DFT results

tetragonal AlHg2KTe4 in I-42d, no. 122
functional: PBE
crystal density: 4.95 g/cc
decomposition energy (negative if stable): 35 meV/atom
E_coh: 2.24 eV per atom

cubic CdO3Po in P213, no. 198
functional: r²SCAN+rVV10
crystal density: 8.09 g/cc
decomposition energy (negative if stable): 66 meV/atom
E_coh: 3.63 eV per atom

CdI2-type Se2Zr
functional: r²SCAN+rVV10
crystal density: 5.38 g/cc
decomposition energy (negative if stable): -127 meV/atom
E_coh: 5.36 eV per atom
observed: density = 5.48 g/cm³ (hexagonal), cohesive energy = 5.09 eV per atom (heats of formation)

BeNi3S4 in P-4m2
functional: r2SCAN
crystal density: 4.23 g/cc
decomposition energy (negative if stable): 75 meV/atom
E_coh: 4.29 eV per atom
electronic DOS g(EF): 0.32 per eV per atom

trigonal Cl3Pt8Sb6Te2 in P-3m1, no. 164
functional: r2SCAN
crystal density: 8.82 g/cc
E_coh: 4.11 eV per atom
electronic DOS g(EF): 0.35 per eV per atom

Cs5K5Te2Se3 in R3m
functional: PBE
crystal density: 3.07 g/cc
decomposition energy (negative if stable): 38 meV/atom
E_coh: 2.42 eV per atom

tetragonal Co2NbSi2 in I4/mmm, no. 139
functional: PBE
crystal density: 6.89 g/cc
decomposition energy (negative if stable): 130 meV/atom
E_coh: 5.79 eV per atom
electronic DOS g(EF): 0.49 per eV per atom

monoclinic BrCl3H2O in Cm, no. 8
functional: vdW-DF2
crystal density: 2.15 g/cc

hexagonal Rb3Sb
functional: r²SCAN+rVV10
crystal density: 3.28 g/cc
decomposition energy (negative if stable): -52 meV/atom
E_coh: 1.84 eV per atom
observed: Rb3Sb (cubic): density = 3.64 g/cm³ (X-ray density)

orthorhombic BaTe4U2 in Cmcm, no. 63
functional: PBE
crystal density: 7.31 g/cc
decomposition energy (negative if stable): 46 meV/atom
E_coh: 4.37 eV per atom
electronic DOS g(EF): 1.39 per eV per atom

rhombohedral HfO3Sr in R-3c, no. 167
functional: r2SCAN
crystal density: 7.61 g/cc
decomposition energy (negative if stable): -44 meV/atom
E_coh: 6.98 eV per atom
observed: HfO3Sr (perovskite): density = 7.74 g/cm³ (from unit-cell volume)

orthorhombic Ir2Si3Ta3 in Cmcm, no. 63
functional: PBE
crystal density: 13.77 g/cc
decomposition energy (negative if stable): 82 meV/atom
E_coh: 7.26 eV per atom
electronic DOS g(EF): 0.55 per eV per atom

hexagonal N2WZn in P63/mmc, no. 194
functional: r2SCAN
crystal density: 11.71 g/cc
decomposition energy (negative if stable): 35 meV/atom
E_coh: 5.17 eV per atom

cubic AgLi2Pb in F-43m, no. 216
functional: PBE
crystal density: 7.07 g/cc
decomposition energy (negative if stable): -17 meV/atom
E_coh: 2.44 eV per atom
electronic DOS g(EF): 0.28 per eV per atom

monoclinic KO5TiV in P21/c, no. 14
functional: r²SCAN+rVV10
crystal density: 3.28 g/cc
E_coh: 5.94 eV per atom

orthorhombic Ba2BiInSe5 in Cmc21, no. 36
functional: r2SCAN
crystal density: 5.90 g/cc
decomposition energy (negative if stable): -34 meV/atom
E_coh: 3.82 eV per atom
observed: density = 6.049 g/cm³ (single crystal, 293 K, X-ray density, single-crystal X-ray diffraction)

cubic Cs2F6KTi in Fm-3m, no. 225
functional: r2SCAN
crystal density: 4.12 g/cc
decomposition energy (negative if stable): -47 meV/atom
E_coh: 4.58 eV per atom

tetragonal N4ThU3 in P4/mmm, no. 123
functional: r2SCAN
crystal density: 13.42 g/cc
decomposition energy (negative if stable): 41 meV/atom
E_coh: 6.71 eV per atom
electronic DOS g(EF): 0.61 per eV per atom

rhombohedral Cs2Mn2O9Se2 in R3m, no. 160
functional: r²SCAN+U
crystal density: 4.63 g/cc

orthorhombic Cu2MgO4Ti in Pnnm, no. 58, nonmagnetic calculation
functional: r2SCAN
crystal density: 4.84 g/cc
E_coh: 5.39 eV per atom

triclinic BrFeI5Th in P-1, no. 2
functional: r²SCAN+U+rVV10
crystal density: 4.94 g/cc
decomposition energy (negative if stable): 77 meV/atom

cubic AgBiSe2 in Fd-3m, no. 227
functional: r2SCAN
crystal density: 7.91 g/cc
decomposition energy (negative if stable): 0 meV/atom
E_coh: 2.87 eV per atom
observed: AgBiSe2 (room-temperature phase, hexagonal, P-3m1): density = 7.94 g/cm³ (298 K, X-ray)

Cs3Ni2F7 in Cmmm
functional: r²SCAN+U
crystal density: 4.98 g/cc

Fe7As in Im-3m
functional: r2SCAN
crystal density: 7.99 g/cc
decomposition energy (negative if stable): 8 meV/atom
E_coh: 4.47 eV per atom
electronic DOS g(EF): 0.42 per eV per atom

orthorhombic Au2ClCs3 in Cmcm, no. 63
functional: r²SCAN+rVV10
crystal density: 5.91 g/cc
decomposition energy (negative if stable): 39 meV/atom
E_coh: 2.83 eV per atom

hexagonal Ga3Ni2PtZr3 in P-62m, no. 189
functional: r2SCAN
crystal density: 9.00 g/cc
decomposition energy (negative if stable): 29 meV/atom
E_coh: 5.30 eV per atom
electronic DOS g(EF): 0.30 per eV per atom

triclinic Mn2Na3O6Y in P-1, no. 2
functional: r²SCAN+U+rVV10
crystal density: 4.30 g/cc
decomposition energy (negative if stable): 44 meV/atom

rhombohedral AsNb2Te2 in R-3m, no. 166
functional: r²SCAN+rVV10
crystal density: 7.08 g/cc
E_coh: 4.85 eV per atom
electronic DOS g(EF): 0.551 per eV per atom

triclinic Bi2Br9Rb3 in P1, no. 1
functional: r²SCAN+rVV10
crystal density: 4.59 g/cc
E_coh: 2.85 eV per atom
observed: Bi2Br9Rb3 (phase not stated): density = 4.51 g/cm³ (single crystal)

orthorhombic AsCrTe in Pmn21, no. 31
functional: PBE
crystal density: 6.35 g/cc
E_coh: 3.29 eV per atom
electronic DOS g(EF): 0.15 per eV per atom

L12 FeNi3 in Pm-3m
functional: r2SCAN
crystal density: 8.87 g/cc
decomposition energy (negative if stable): -29 meV/atom
E_coh: 4.79 eV per atom
electronic DOS g(EF): 0.61 per eV per atom

orthorhombic GaGeSc3 in Cmmm, no. 65
functional: r2SCAN
crystal density: 4.54 g/cc
decomposition energy (negative if stable): 75 meV/atom
E_coh: 4.48 eV per atom
electronic DOS g(EF): 0.77 per eV per atom